* In4Al2PAs5 (space group P3m1): r²SCAN density 4.876 g/cm³, mean nearest-neighbour distance 2.536 angstrom, unit-cell edge length a 4.178 angstrom, cell parameter along the c axis 20.70 angstrom, As-site bond length averaged over the 4 nearest neighbours 2.581 angstrom
* Bi3K3TeS2Se3 (space group Cm): r²SCAN density 5.316 g/cm³, mean nearest-neighbour distance 2.979 angstrom, unit-cell edge length a 7.403 angstrom, b 12.87 angstrom, cell parameter along the c axis 8.087 angstrom, β angle of the conventional unit cell 108.0 °
* Zn2Cd3HgO6 (space group P1): GGA-PBEsol density 7.215 g/cm³, mean nearest-neighbour distance 2.041 angstrom, unit-cell edge length a 5.932 angstrom, b 5.976 angstrom, cell parameter along the c axis 6.033 angstrom, mean bond length at the Cd site for 4-fold coordination 2.189 angstrom
* Nb2TiBaO8 (space group C2/m): HSE density 4.084 g/cm³, mean nearest-neighbour distance 1.910 angstrom, unit-cell edge length a 9.169 angstrom, b 5.846 angstrom, cell parameter along the c axis 7.571 angstrom, β angle of the conventional unit cell 91.10 °
* LiScPd2 (space group P4/mmm): GGA-PBEsol density 7.264 g/cm³, mean nearest-neighbour distance 2.723 angstrom, mean bond length at the Sc site for 8-fold coordination 2.723 angstrom, mean bond length at the Li site for 8-fold coordination 2.723 angstrom
* PdIr3Y4 (space group P4/mmm): r²SCAN density 10.65 g/cm³, mean nearest-neighbour distance 2.968 angstrom, unit-cell edge length a 4.803 angstrom, cell parameter along the c axis 7.017 angstrom, Ir-site bond length averaged over the 8 nearest neighbours 2.970 angstrom
* YInN2 (space group I-42d): r²SCAN density 5.689 g/cm³, mean nearest-neighbour distance 2.207 angstrom, unit-cell edge length a 5.119 angstrom, cell parameter along the c axis 10.33 angstrom, In-site bond length averaged over the 4 nearest neighbours 2.190 angstrom
* HGaO2 (space group R3m): r²SCAN density 4.846 g/cm³, mean nearest-neighbour distance 1.381 angstrom, unit-cell edge length a 2.993 angstrom, Ga-site bond length averaged over the 6 nearest neighbours 1.997 angstrom; vs experiment: HGaO2 (phase not stated): density = 5.23 g/cm³ (orthorhombic)